Simulation summary

Task: estimate the LDA result for SnPb₆S₇ [R3̄, no. 148].
Answer: elastic stiffness coefficient c33 96.44 GPa, elastic stiffness coefficient c44 57.87 GPa and ν (Hill average) 0.258

Q: What does r2SCAN+D3(BJ) give for a (001) slab of Sn₆Ru₄Sc [I4̄2m, no. 121] (14.6 Å thick)?
A: The surface energy γ is 1.8 J m⁻².

Task: estimate the PBEsol result for a (100) slab of Ni₂PdCo [I4̄m2, no. 119] (7.1 Å thick).
Answer: surface energy γ 2.4 J m⁻²

Task: estimate the PET-OMat-S (machine-learned potential) result for AgAsS [Pnma].
Answer: formation energy per atom -0.1 eV/atom

Task: estimate the r2SCANh result for MgCu2P2O8 [C2].
Answer: computed HOMO-LUMO energy gap ΔEHL 2.742 eV and maximum spin magnetic moment on a single atom 0.782 μ_B

Q: What does r2SCAN+SOC give for a (101) slab of Rh₂BaB₂ [I4/mmm, no. 139] (11.0 Å thick) (remark: doubtful: it includes the strain energy of another functional's geometry)?
A: The surface energy γ is 1.5 J m⁻².

Task: estimate the HSE06 result for a (110) slab of Ga₃Co₂Mn [P4/mmm, no. 123] (5.9 Å thick).
Answer: computed band gap Eg 0.0 eV

Task: estimate the r2SCAN+SOC result for a neutral Ta self-interstitial (Taᵢ) in Mo₃W₂Ta₂P₇ [P3m1, no. 156] (relative to the pure elements, supercell of 56 atoms).
Answer: formation enthalpy 7.0 eV

Q: What does BLYP give for a (010) slab of ZnMg₂Si [Amm2, no. 38] (7.8 Å thick)?
A: The electron work function is 3.7 eV.

Q: What does r2SCAN give for a W atom occupying a Bi lattice site (W_Bi) (9-fold site) in Bi₃Ca₅O [Fmmm, no. 69] (1 out of 12)?
A: The average DOS within approximately ±0.4 eV of the Fermi level is 0.355 states/eV per atom.

Task: estimate the r2SCAN result for a neutral Ni interstitial in K2PdNiH6 [P-3m1] (30-atom cell).
Answer: average DOS within approximately ±0.4 eV of the Fermi level 0.117 states/eV per atom

Q: What does vdW-DF2 give for a (100) slab of Mo₃WNbTa [P2₁/m, no. 11] (13.5 Å thick) (remark: doubtful)?
A: The average DOS within approximately ±0.2 eV of the Fermi level is 0.696 states/eV per atom.